{"formula": "gas-phase protolysis Pt(acac)2 + HI → Pt(acac)I + Hacac", "case": "Hacac: acetylacetone (enol), acac: acetylacetonate", "xc": "ωB97M-V//ωB97X-D3(BJ)", "remark": "this method missed its lab check on transition metals' reaction enthalpies", "reaction enthalpy at 298 K [kJ/mol]": 71.0, "Gibbs energy of reaction at 100 °C and 1 bar [kJ/mol]": 40.8, "Gibbs energy of reaction at 200 °C and 1 bar [kJ/mol]": 32.6, "Gibbs energy of reaction at 300 °C and 1 bar [kJ/mol]": 24.5, "Gibbs energy of reaction at 400 °C and 1 bar [kJ/mol]": 16.5}
{"formula": "gas-phase reaction CH3CHCHN(CH3)CH3 → CH3CHCHNCH3 + CH3", "xc": "r2SCAN+rVV10//PBE0-D3(BJ)", "reaction enthalpy at 298 K [kJ/mol]": 238.8}
{"formula": "the gas-phase reaction Al(CH3CH(CH2)CH3)F2 → Al(CH3CHCH2)F2 + CH3", "xc": "ωB97M(2)//PBE0-D3(BJ)", "remark": "not checked against measurements", "reaction enthalpy at 298 K [kJ/mol]": 346.7}
{"formula": "gas-phase reaction Ru(EtCp)Me(CO)2 + NH3 → RuMe(NH2)(CO)2 + EtCpH", "xc": "r2SCAN-D4//PBE0-D3(BJ)", "remark": "not checked against measurements", "reaction enthalpy at 298 K [kJ/mol]": 192.2}
{"formula": "gas-phase reaction Te(OMe)2 → TeH(OMe) + HCHO", "xc": "CCSD(T)//PBE0-D3(BJ)", "remark": "not checked against measurements", "reaction enthalpy at 298 K [kJ/mol]": 64.7}
{"formula": "gas-phase reaction TiCl3(NHiPr) → TiCl3(NH2) + propene", "xc": "ωB97M(2)//PBE0-D3(BJ)", "remark": "not checked against measurements", "reaction enthalpy at 298 K [kJ/mol]": 93.3}
{"formula": "gas-phase reaction AlEt3 + HF → AlEt2F + C2H6", "xc": "PBE0-D3(BJ)", "reaction enthalpy at 298 K [kJ/mol]": -195.6, "reaction entropy at 298 K and 1 bar [J/(mol K)]": 15}
{"formula": "gas-phase reaction CH2NH → HCN + H2", "xc": "rev-vdW-DF2//PBE0-D3(BJ)", "remark": "not checked against measurements", "reaction enthalpy at 298 K [kJ/mol]": 49.6}
{"formula": "gas-phase ligand-exchange reaction TiI4 + BCl3 → TiClI3 + BCl2I", "xc": "r2SCAN-D4//ωB97X-D3(BJ)", "remark": "not checked against measurements", "reaction enthalpy at 298 K [kJ/mol]": 17.1}
{"formula": "gas-phase reaction SbH3 + NH3 → SbH2(NH2) + H2", "xc": "ωB97M(2)//PBE0-D3(BJ)", "remark": "not checked against measurements", "reaction enthalpy at 298 K [kJ/mol]": 36.5}
{"formula": "the gas-phase reaction BH2(NMe2) → BH3 + MeN=CH2", "xc": "ωB97M(2)//PBE0-D3(BJ)", "remark": "not checked against measurements", "reaction enthalpy at 298 K [kJ/mol]": 261.7}
{"formula": "gas-phase ligand exchange Mo(CH2CHCH2)Cp(CO)2 + Al(CH3)3 → Mo(CH2CHCH2)(CH3)(CO)2 + Al(CH3)2Cp", "xc": "ωB97M-V//ωB97X-D3(BJ)", "remark": "not checked against measurements", "reaction enthalpy at 298 K [kJ/mol]": 220.4, "Gibbs energy of reaction at 100 °C and 1 bar [kJ/mol]": 205.7, "Gibbs energy of reaction at 200 °C and 1 bar [kJ/mol]": 201.3, "Gibbs energy of reaction at 300 °C and 1 bar [kJ/mol]": 196.8, "Gibbs energy of reaction at 400 °C and 1 bar [kJ/mol]": 192.2}